Computed values

With r²SCAN with HSE06 band edges, we obtain for V_F in rhombohedral LiAsF6 (R-3) (in the growth that favours it most) a formation energy for E_F in the middle of the band gap of 1.05 eV.
Calculations on F_O in monoclinic Mo3BaO10 (P21/c) (site 4e at 0.43 0.64 0.92, in the growth that favours it most) with r²SCAN with HSE06 band edges (remark: further charges may be stable) yield a defect formation energy at the valence band maximum (q = +1) of -2.53 eV.
With HSE06, we obtain for C on O's site in CaO2 (C2/c) a (0/+2) transition level above the valence band of 1.80 eV and a (0/+2) transition level below the conduction band of 3.51 eV.
With HSE06, we obtain for Ge_Sb in orthorhombic ZnSb a (−1/0) acceptor level above the valence band of 0.00 eV and a (−1/0) acceptor level below the conduction band of 0.62 eV.
With r2SCAN, we obtain for the (12-1) surface of Y2Co3Si5 (C2/c) (ending in Y2Co3Si5 over Y2Co3Si5) a mean tensile surface stress (τ_11 + τ_22)/2 of 1.7 N/m.
Calculations on the (102) surface of Sr2Sc2(B2O5)(BO3)2 (P-1) (ending in O over O and 2 O) with r2SCAN yield a filled surface-state level above E_v of 0.34 eV, a depth of empty surface states below the conduction band minimum of 0.17 eV and a mean tensile surface stress (τ_11 + τ_22)/2 of 0.8 N/m.
Calculations on S on O's site next to S on O's site in wurtzite ZnO (P63mc) with r2SCAN yield a (0/+2) transition level above the valence band of -0.35 eV.
With HSE06, we obtain for a Si_Hf-Si_Hf pair in hafnon (HfSiO4) a (+2/+3) triple donor level above the valence band of 0.40 eV, a (+2/+3) triple donor level below the conduction band of 6.84 eV, a (+1/+2) double donor level above the valence band of 0.86 eV, a (+1/+2) double donor level below the conduction band of 6.38 eV, a (0/+1) donor level above the valence band of 1.01 eV and a (0/+1) donor level below the conduction band of 6.23 eV.
Calculations on As on O's site in monoclinic ZrO2 (P21/c) (site 4e at 0.43 0.17 0.66) with HSE06 (remark: further charges may be stable) yield a (+1/+3) transition level above the valence band of 2.77 eV, a (+1/+3) transition level below the conduction band of 2.49 eV, a (−1/+1) transition level above the valence band of 3.54 eV and a (−1/+1) transition level below the conduction band of 1.71 eV.
Calculations on the (110) surface of spinel MnFe2O4 (Fd-3m) (ending in half a plane of Fe over O) with r²SCAN+U yield a surface energy σ of 1.6 J/m^2.
With r²SCAN+U, we obtain for the (110) face of monoclinic RuCoBa2O6 (C2/m) (terminated by half a layer of Co, with Ba beneath, from the bulk band edges) an electron affinity χ of 3.1 eV.
With r²SCAN+rVV10, we obtain for the (001) face of monoclinic PuRb2O2Cl4 (C2/m) (Rb-terminated, with O beneath) a mean tensile surface stress (τ_11 + τ_22)/2 of 0.0 N/m.